First-principles data

[DFT (PBEsol)] wurtzite-type AlN with scandium substituted on 8.33% of the cation sites, (0001) film at -3% biaxial strain, one quasi-random Al44Sc4N48 cell (remark: the same calculation in r2SCAN+rVV10 missed its lab check): ordinary component of the high-frequency dielectric tensor, E ⊥ c = 4.72, ε_∞ parallel to c = 5.00
[r2SCAN meta-GGA] wurtzite GaN with Sc on 12.5% of the cation sites, stress-free, one quasi-random Ga42Sc6N48 cell (remark: the same calculation in r2SCAN+rVV10 missed its lab check): ordinary component of the high-frequency dielectric tensor, E ⊥ c = 5.53, ε_∞ parallel to c = 5.69
[r2SCAN meta-GGA] wurtzite-type Ga0.75Sc0.25N with indium substituted on 4.17% of the cation sites, stress-free, one quasi-random Ga34Sc12In2N48 cell (remark: the same calculation in r2SCAN+rVV10 missed its lab check): ordinary component of the high-frequency dielectric tensor, E ⊥ c = 5.72, ε_∞ parallel to c = 5.88
[r2SCAN meta-GGA] wurtzite-type ZnO with beryllium substituted on 25% of the cation sites, (0001) film at 0% biaxial strain, one quasi-random Zn36Be12O48 cell (remark: the same calculation in r2SCAN+rVV10 missed its lab check): ordinary component of the high-frequency dielectric tensor, E ⊥ c = 3.85, ε_∞ parallel to c = 3.92
[r2SCAN meta-GGA] wurtzite-type GaN with boron substituted on 4.17% of the cation sites, (0001) film at 0% biaxial strain, one quasi-random Ga46B2N48 cell (remark: the same calculation in r2SCAN+rVV10 missed its lab check): ordinary component of the high-frequency dielectric tensor, E ⊥ c = 5.37, ε_∞ parallel to c = 5.54
[DFT-LDA] wurtzite-type Ga0.75Sc0.25N with lutetium substituted on 8.33% of the cation sites, stress-free, one quasi-random Ga32Sc12Lu4N48 cell (remark: the same calculation in r2SCAN+rVV10 missed its lab check): ordinary component of the high-frequency dielectric tensor, E ⊥ c = 6.19, ε_∞ parallel to c = 6.37
[r2SCAN meta-GGA] wurtzite ZnO in which Li replaces 8.33% of the cations and 4.17% of the O sites are left vacant for charge compensation, stress-free, one quasi-random Zn44Li4O46 cell (remark: the same calculation in r2SCAN+rVV10 missed its lab check): ordinary component of the high-frequency dielectric tensor, E ⊥ c = 4.14, ε_∞ parallel to c = 4.30
[r2SCAN meta-GGA] wurtzite Zn0.67Mg0.33O with tin substituted on 2.08% of cation sites and a compensating cation-vacancy concentration of 2.08% of cation sites, stress-free, one quasi-random Zn30Mg16SnO48 cell (remark: the same calculation in r2SCAN+rVV10 missed its lab check): ordinary component of the high-frequency dielectric tensor, E ⊥ c = 3.64, ε_∞ parallel to c = 3.73
[DFT (PBEsol)] wurtzite-type AlN with boron substituted on 4.17% of the cation sites, (0001) film at +1% biaxial strain, one quasi-random Al46B2N48 cell (remark: the same calculation in r2SCAN+rVV10 missed its lab check): ordinary component of the high-frequency dielectric tensor, E ⊥ c = 4.62, ε_∞ parallel to c = 4.82
[r2SCAN meta-GGA] wurtzite-type Al0.67Sc0.33N with lutetium substituted on 8.33% of the cation sites, stress-free, one quasi-random Al28Sc16Lu4N48 cell (remark: the same calculation in r2SCAN+rVV10 missed its lab check): ordinary component of the high-frequency dielectric tensor, E ⊥ c = 5.15, ε_∞ parallel to c = 5.37
[r2SCAN meta-GGA] wurtzite GaN with Mg on 2.08% of the cation sites and O on 2.08% of the anion sites, stress-free, one quasi-random Ga47MgN47O cell (remark: the same calculation in r2SCAN+rVV10 missed its lab check): ordinary component of the high-frequency dielectric tensor, E ⊥ c = 5.33, ε_∞ parallel to c = 5.48
[DFT (PBEsol)] wurtzite-type AlN with zinc substituted on 16.7% and silicon on 16.7% of the cation sites, (0001) film at +2% biaxial strain, one quasi-random Al32Zn8Si8N48 cell (remark: the same calculation in r2SCAN+rVV10 missed its lab check): ordinary component of the high-frequency dielectric tensor, E ⊥ c = 4.93, ε_∞ parallel to c = 5.10
[r2SCAN meta-GGA] wurtzite-type GaN with beryllium substituted on 12.5% and hafnium on 12.5% of the cation sites, stress-free, one quasi-random Ga36Be6Hf6N48 cell (remark: the same calculation in r2SCAN+rVV10 missed its lab check): ordinary component of the high-frequency dielectric tensor, E ⊥ c = 5.62, ε_∞ parallel to c = 5.84
[r2SCAN+rVV10] wurtzite-type GaN with magnesium substituted on 12.5% and molybdenum on 4.17% of the cation sites, stress-free, one quasi-random Ga40Mg6Mo2N48 cell (remark: this method missed its lab check): ordinary component of the high-frequency dielectric tensor, E ⊥ c = 5.77, ε_∞ parallel to c = 6.07
[DFT-LDA] wurtzite-type ZnO with calcium substituted on 8.33% of the cation sites, (0001) film at +3% biaxial strain, one quasi-random Zn44Ca4O48 cell (remark: the same calculation in r2SCAN+rVV10 missed its lab check): ordinary component of the high-frequency dielectric tensor, E ⊥ c = 4.80, ε_∞ parallel to c = 4.78
[DFT (PBEsol)] wurtzite AlN with La on 16.7% of the cation sites, with the dopants filling whole columns along c, stress-free, Al40La8N48 cell (remark: the same calculation in r2SCAN+rVV10 missed its lab check): ordinary component of the high-frequency dielectric tensor, E ⊥ c = 5.64, ε_∞ parallel to c = 5.56